Calculated properties

| Compound | Space group | Theory | Result |
|---|---|---|---|
| GeTaF₇ | P2₁/m | r2SCAN+rVV10 | dNN(Ta–F) 1.87 Å; dNN(Ge–F) 1.92 Å |
| TaPdTe₂ | P2₁/c | r2SCAN+rVV10 | dNN(Pd–Te) 2.62 Å; dNN(Ta–Te) 2.79 Å |
| Li3PmBi2 | P-3m1 | r2SCAN | dNN(Li–Bi) 2.80 Å; dNN(Li–Li) 2.91 Å; dNN(Pm–Bi) 3.29 Å |
| CaAg2Ge | P4/nmm | r2SCAN | dNN(Ag–Ge) 2.62 Å; dNN(Ca–Ge) 3.07 Å |
| C₃₃H₂₀ | I4̄ | r2SCAN+rVV10 | dNN(C–H) 1.07 Å; dNN(C–C) 1.21 Å |
| YZr2Co9 | R-3m | r2SCAN | dNN(Co–Co) 2.39 Å; dNN(Zr–Co) 2.81 Å; dNN(Y–Co) 2.83 Å |
| RbGeI₃ | Pna2₁ | r2SCAN+rVV10 | dNN(Ge–I) 2.76 Å; dNN(Rb–I) 3.70 Å |
| Na₂Pb₃Br₈ | C2/m | r2SCAN+rVV10 | dNN(Na–Br) 2.88 Å; dNN(Pb–Br) 2.94 Å |
| Rb3V2Cl2F5 | I4/mmm | r2SCAN+U | dNN(V–F) 2.07 Å; dNN(V–Cl) 2.52 Å; dNN(Rb–F) 2.95 Å |
| C₁₄H₁₁NO₄S | P1̄ | r2SCAN+rVV10 | dNN(C–H) 1.08 Å; dNN(C–N) 1.29 Å; dNN(C–O) 1.32 Å; dNN(C–C) 1.38 Å; dNN(O–S) 1.44 Å |
| BaCa₂(PO₄)₂ | R3̄ | r2SCAN | dNN(P–O) 1.54 Å; dNN(Ca–O) 2.37 Å; dNN(Ba–O) 2.69 Å |
| SrLaRh₂O₆ | Pmn2₁ | r2SCAN | dNN(Rh–O) 2.02 Å; dNN(La–O) 2.38 Å; dNN(Sr–O) 2.42 Å |
| CaY₂Ru | P4/mmm | r2SCAN | dNN(Y–Ru) 2.93 Å; dNN(Ca–Ca) 3.44 Å |
| La₂SbTe | R3̄m | r2SCAN+rVV10 | dNN(La–Sb) 3.21 Å; dNN(La–Te) 3.29 Å |
| BaMnFeF7 | Cc | r2SCAN+U | dNN(Fe–F) 1.90 Å; dNN(Mn–F) 2.06 Å; dNN(Ba–F) 2.68 Å |
| La5Au2O2 | Fmmm | r2SCAN+rVV10 | dNN(La–O) 2.36 Å; dNN(La–Au) 2.95 Å |
| BI₃ | P6₃/m | r2SCAN+rVV10 | dNN(B–I) 2.12 Å |
| Ca₄Pd₃Pt | P4/mmm | r2SCAN | dNN(Ca–Pd) 3.01 Å; dNN(Ca–Pt) 3.01 Å |
| Ba₂AlTaO₆ | R3̄m | r2SCAN | dNN(Al–O) 1.92 Å; dNN(Ta–O) 1.95 Å; dNN(Ba–O) 2.75 Å |
| CePdAl | P6̄2m | r2SCAN | dNN(Pd–Al) 2.67 Å; dNN(Ce–Pd) 3.02 Å |
| LiAuC₂ | P6̄m2 | r2SCAN | dNN(C–C) 1.24 Å; dNN(Au–C) 1.98 Å; dNN(Li–C) 2.27 Å |
| NbMn₆Ge₆ | P6/mmm | r2SCAN | dNN(Mn–Ge) 2.51 Å; dNN(Nb–Ge) 2.66 Å |
| C₁₀H₉ClN₂O | P1̄ | r2SCAN+rVV10 | dNN(C–Cl) 1.74 Å |
| GeMoO2 | P2/c | r2SCAN+U | dNN(Ge–O) 2.12 Å; dNN(Mo–O) 2.12 Å |